Formula; Symmetry; System; Theory; Lowest optical phonon at the zone centre (negative if imaginary) [cm⁻¹]
C10H7Sb3; P-1; at 1.5 GPa; rVV10; 23.73
C4H12AgN2O6; C2/c; -; rVV10; 49.83